First-principles data

transition-state theory on r2SCAN+rVV10 gives the reaction O-H* + Hf(NO3)4 → O-Hf(NO3)3* + HNO3 at a full inhibitor layer of acetylacetone (enol) (bound by Hacac + OH* → C5H7O2* + H2O; 3.3 per nm²) on a-HfO2 with a surface OH coverage of 6.7 per nm² (1.19 nm² surface unit cell, gas-phase pressure of 10 Pa) (remark: not checked against measurements; one patch of a glass that a learned potential made; the inhibitors move aside, over an unknown barrier; with estimated vibrations) an E_a,des of the gaseous product at 250 °C (Arrhenius) of 0.81 eV, a log10 of the attempt frequency for desorption of the volatile product in s⁻¹ at 250 °C of 17.5 and a log10 of the rate coefficient for desorption of the gaseous product in s⁻¹ at 250 °C of 9.6. transition-state theory on optB88-vdW//r2SCAN+rVV10 gives the reaction C3H7O* → C3H6 + OH* at a full inhibitor layer of isopropanol (bound by iPrOH → C3H7O* + ½ H2; 4.0 per nm²) on bare W(110) slab (1.48 nm² supercell) (remark: r2SCAN+rVV10 missed its lab check on layers' densities and losses; the loss may only thin the layer; with estimated vibrations) a lg(r_net / s⁻¹) per site, competing pathways excluded, T = 150 °C of 1.9, a lg(r_net / s⁻¹) per site, competing pathways excluded, T = 250 °C of 4.1, a lg(r_net / s⁻¹) per site, competing pathways excluded, T = 350 °C of 5.6 and a lg(r_net / s⁻¹) per site, competing pathways excluded, T = 450 °C of 6.7. rev-vdW-DF2//r2SCAN+rVV10 gives the reaction [C2H3O2]* + MoCl5 → Cl* + [C2H3O2]MoCl4 at a full inhibitor layer of acetic acid (bound by AcOH + OH* → C2H3O2* + H2O; 3.4 per nm²) on amorphous WO3 with 4.1 × 10¹⁴ OH/cm² (model of W native oxide) (1.46 nm² supercell) (remark: not checked against measurements; from a constrained structure, not a true saddle; one patch of a glass that a learned potential made) a transition-state energy relative to the separated reactants of 0.89 eV and an activation energy E_a referenced to the adsorbed state of 1.86 eV. transition-state theory on optB88-vdW//r2SCAN+rVV10 predicts that the reaction HfCp(NMe2)3 → C11H22HfN3* + H* (by C-H scission; HfCp(NMe2)3 = (cyclopentadienyl)tris(dimethylamido)hafnium) at a full inhibitor layer of benzenethiol (bound by PhSH → C6H5S* + ½ H2; 1.9 per nm²), less one molecule per cell, on bare Ru(0001) slab (1.57 nm² surface unit cell, gas-phase pressure of 10 Pa) (remark: not checked against measurements; an unconfirmed saddle; the inhibitors move aside, over an unknown barrier; with estimated vibrations) has an activation energy of the reaction from the adsorbed state, from the local Arrhenius slope at 250 °C of 0.54 eV, a base-10 logarithm of the unimolecular rate constant from the adsorbed state in s⁻¹ at 250 °C of 7.9, a log10(k_rev/s⁻¹) at 250 °C of 5.9 and a log10 of the reactive sticking coefficient at 250 °C of -0.4. rev-vdW-DF2//r2SCAN+rVV10 predicts that the reaction C2H5* → C2H4 + H* at a full inhibitor layer of iodoethane (bound by EtI → C2H5* + I*; 1.7 per nm²) on bare TiN(100) (1.78 nm² cell) (remark: r2SCAN+rVV10 missed its lab check on layers' densities and losses) has an activation energy (E_act) of 1.21 eV, a reaction energy with products adsorbed of 0.87 eV, an overall reaction energy to the desorbed, non-interacting products of 1.58 eV and an energy required to desorb the gaseous product of 0.71 eV. optB88-vdW//r2SCAN+rVV10 gives tricarbonyl(trimethylenemethane)ruthenium adsorbed on a full inhibitor layer of butylphosphonic acid (bound by BuPO3H2 → PC4H10O3* + H*; 2.8 per nm²) on model of the native oxide film on cobalt, wurtzite CoO(0001) with bridging OH at a surface density of 5.7 nm⁻² (1.40 nm² supercell) (remark: not checked against measurements; this method nearly closes the oxide's gap) an adsorption energy for molecular (undissociated) adsorption, negative if favourable of -0.86 eV. transition-state theory on HSE06-D3(BJ)//r2SCAN+rVV10 gives the reaction Ru(dmbd)(CO)2* + H2 → RuH(CO)2(dmbd·H)* on hydroxylated monoclinic ZrO2(-111), with 4.5 bridging OH per nm², carrying the product of Ru(dmbd)(CO)3 → Ru(dmbd)(CO)2* + CO (1.33 nm² surface unit cell, gas-phase pressure of 10 Pa) (remark: not checked against measurements; an unconfirmed saddle; with estimated vibrations) a base-10 logarithm of the unimolecular rate constant from the adsorbed state in s⁻¹ at 250 °C of 0.0. transition-state theory on optB88-vdW//r2SCAN+rVV10 gives the reaction [CH3O3S]* + Ru(tmm)(CO)3 → [CH3O3S]Ru(tmm)(CO)2* + CO (Ru(tmm)(CO)3 = tricarbonyl(trimethylenemethane)ruthenium) at a full inhibitor layer of methanesulfonic acid (bound by MeSO3H → CH3SO3* + ½ H2; 5.4 per nm²), less one molecule per cell, on bare Cu(111) slab (1.48 nm² surface unit cell, gas-phase pressure of 10 Pa) (remark: not checked against measurements; the reference layer relaxed to a lower form; with estimated vibrations) a base-10 logarithm of the unimolecular rate constant from the adsorbed state in s⁻¹ at 250 °C of -3.8, an E_a,des of the gaseous product at 250 °C (Arrhenius) of 0.35 eV, a log10 of the rate coefficient for desorption of the gaseous product in s⁻¹ at 250 °C of 11.1 and a log10 of the reactive sticking coefficient at 250 °C of -15.2. r2SCAN+rVV10 predicts that the reaction Ru(C5H5)(CO)2* + H2 → RuH(CO)2* + CpH on amorphous TiO2 with 4.1 OH per nm², carrying the product of O-H* + RuCpEt(CO)2 → O-Ru(C5H5)(CO)2* + C2H6 (1.46 nm² cell) (remark: one patch of a glass that a learned potential made) has a d_TS(H–C) of the bond formed in the reaction of 1.36 angstrom, a d_TS(Ru–H) of the bond formed in the reaction of 1.75 angstrom, a H-H distance at the transition state, for a bond that the reaction breaks of 1.08 angstrom and a lower bound on the imaginary frequency of the transition state of 1151 1/cm. transition-state theory on r2SCAN+rVV10 (no better than guessing on published processes) predicts that the initial uptake of (1,3-cyclohexadiene)(p-cymene)ruthenium with no inhibitor on wurtzite CoO(0001) bearing 5.7 bridging OH per square nanometre as a stand-in for cobalt's native oxide, against amorphous SiO2 bearing 4.1 OH per square nanometre (under 10 Pa of precursor) (remark: this method missed its lab check on sticking probabilities; first steps on ideal surfaces, not a film's selectivity; one patch of a glass that a learned potential made; the limits are for a further step that takes 1 s or no time; the slab has a lower form; this approach missed its lab check on selectivity; uptake on SiO2 may be too low; uptake on oxidised Co is rough) has a lower-bound log₁₀ uptake-rate ratio, oxidised Co/SiO2, at 150 °C of -8.3, a lower-bound log₁₀ uptake-rate ratio, oxidised Co/SiO2, at 250 °C of -5.9, a lower-bound log₁₀ uptake-rate ratio, oxidised Co/SiO2, at 350 °C of -4.3, a log10(r_ox-Co/r_SiO2) upper bound (150 °C) of -0.1, a log10(r_ox-Co/r_SiO2) upper bound (250 °C) of 2.5 and a log10(r_ox-Co/r_SiO2) upper bound (350 °C) of 3.9. r2SCAN+rVV10 gives the reaction O-H* + RuCp2 → O-Ru(C5H5)* + CpH (RuCp2 = bis(cyclopentadienyl)ruthenium) on disordered RuO2 layer on Ru(0001), with 3.8 OH per nm² (a model of ruthenium's native oxide) (1.57 nm² cell) (remark: one patch of a glass that a learned potential made) a product-state length of the newly formed Ru–O bond of 1.96 angstrom. transition-state theory on r2SCAN+rVV10 gives the reaction N-H* + Hf(MeCp)2Me(OMe) → N-Hf(MeCp)2(OMe)* + CH4 (Hf(MeCp)2Me(OMe) = methoxo(methyl)bis(methylcyclopentadienyl)hafnium) on NH2-terminated α-cristobalite SiO2(101) (4.9 NH2/nm²) (1.63 nm² surface unit cell, gas-phase pressure of 10 Pa) (remark: this method missed its lab check on sticking probabilities; the slab has a lower form; the surface is metastable, as it has a lower form; with estimated vibrations) a log10 of the pre-exponential factor for the reaction from the adsorbed state in s⁻¹ at 250 °C of 10.3 and a base-10 logarithm of the unimolecular rate constant from the adsorbed state in s⁻¹ at 250 °C of -1.8. rev-vdW-DF2//r2SCAN+rVV10 predicts that the reaction [C6H5O]* + Hf(NMe2)4 → NMe2* + [C6H5O]Hf(NMe2)3 (Hf(NMe2)4 = tetrakis(dimethylamido)hafnium) at a full inhibitor layer of phenol (bound by phenol → C6H5O* + H*; 1.7 per nm²), less one molecule per cell, on amorphous Si3N4 surface with 4.3 NH2 nm⁻² and 4.3 NH nm⁻² (1.16 nm² supercell) (remark: not checked against measurements; its edge-sharing tetrahedra may be unusually reactive; one patch of a glass that a learned potential made; the slab has a lower form) has a ΔE, separated reactants → adsorbed products of -1.07 eV and a ΔE_rxn (separated reactants → separated products) of -0.18 eV. transition-state theory on r2SCAN+rVV10 predicts that the reaction MoF6 → MoF5* + F* on Mo(110)-(2×1)-O (0.5 ML, threefold hollow sites) (1.12 nm² surface unit cell, gas-phase pressure of 10 Pa) (remark: this method missed its lab check on sticking probabilities; from a constrained structure, not a true saddle; its electronic state is in doubt; with estimated vibrations) has a log10(k_rev/s⁻¹) at 250 °C of 3.2. transition-state theory on HSE06-D3(BJ)//r2SCAN+rVV10 gives the reaction O-H* + Hf(NMe2)4 → O-Hf(NMe2)3* + HNMe2 (Hf(NMe2)4 = tetrakis(dimethylamido)hafnium) on hydroxylated hexagonal La2O3(0001), with 10.0 OH per nm² (1.20 nm² cell, gas at 10 Pa) (remark: r2SCAN+rVV10 missed its lab check on sticking probabilities; a lower path may exist; other bonds change too; the slab has a lower form; the surface has many forms, and lower ones may exist) a log10(k_rev/s⁻¹) at 250 °C of 7.9 and a log10 of the reactive sticking coefficient at 250 °C of 0.0. r2SCAN+rVV10 gives tetrakis(tert-butoxo)hafnium adsorbed on clean NiAl(110) (0.92 nm² supercell) (remark: not checked against measurements; crowded by its periodic images) an adsorption energy for molecular (undissociated) adsorption, negative if favourable of -1.99 eV.